Simulation summary

We ran DFT (r2SCAN) on Ca1 Ge1 Ni1 Si1 [No. 63] and found that its real part of the dielectric constant at a wavelength of 633 nm is 0.35 and its dielectric loss factor ε″ at 633 nm wavelength is 10. When BaCuFeF7 [Cc] is calculated with r²SCAN+U, the electron DOS mass mde is 18 m_e, the effective DOS Nc (T = 300 K) is 1.9e+21 per cm³, the energy separation to the next conduction band of the same spin is 0.00 eV, the hole DOS mass mdh is 25 m_e, the effective density of states for holes at T = 300 K is 3.2e+21 per cm³ and the spacing between the uppermost valence band and the next one of like spin is 0.00 eV.